Computed values

Compound & Space group & Case & Method & Remark & Result \\
\hline
hexagonal KLiO4S & P63 & - & r²SCAN & - & computed Eg 6.11 eV \\
monoclinic O6Ti2Zr & Cm & - & r²SCAN & - & shortest Ti–O distance 1.81 Å; shortest Zr–O distance 2.05 Å \\
hexagonal CuGeS7Y3 & P63 & n-type carriers & HSE06 with spin–orbit coupling & - & peak relaxation-time-normalized power factor at 300 K with S at least 100 μV K⁻¹ in absolute value 21 ×10¹⁰ W/(m K² s) \\
monoclinic Ge4O9Sn & C2 & - & r²SCAN & signs depend on the cell's orientation & NLO coefficient d16 1.01 pm/V; NLO coefficient d22 0.87 pm/V; NLO coefficient d14 0.14 pm/V; NLO coefficient d23 -0.05 pm/V \\
tetragonal Al2CrS4 & I-4 & evaluated at temperature T = 600 K & r²SCAN & - & frequency ω at which the normalized cumulative κL of 100 nm grains reaches 50% 63 1/cm; frequency ω at which the normalized cumulative κL of 100 nm grains reaches 90% 160 1/cm \\
tetragonal Li4O5U & I4/m & - & r²SCAN & - & Li-projected ⟨ωph⟩ 332 1/cm; U-projected ⟨ωph⟩ 165 1/cm; O-projected ⟨ωph⟩ 374 1/cm \\
monoclinic Bi4GeS7 & Cm & free holes & r2SCAN with spin–orbit coupling & The undoped crystal's own electrons and holes change the coefficient by 10 μV/K or more up to 10¹⁹ per cm³ at 600 K and up to 10²⁰ at 900 K, and the second set's often at heavier doping and lower temperature too. Those values, of which some even have their sign reversed, hang on the gap, and on giving electrons and holes the same relaxation time. r2SCAN usually makes a gap too narrow. HSE06 gives these bands a gap of 0.56 eV & S at carrier concentration 1e+18 cm⁻³ and T = 900 K -121 μV K⁻¹; S at carrier concentration 1e+19 cm⁻³ and T = 900 K -58 μV K⁻¹; S at carrier concentration 1e+20 cm⁻³ and T = 900 K 256 μV K⁻¹; S at carrier concentration 1e+21 cm⁻³ and T = 900 K 122 μV K⁻¹ \\
rhombohedral Ge3La4S12 & R3c & - & r²SCAN & signs depend on the cell's orientation & NLO coefficient d22 -6.86 pm/V; NLO coefficient d31 -3.85 pm/V; NLO coefficient d33 2.58 pm/V \\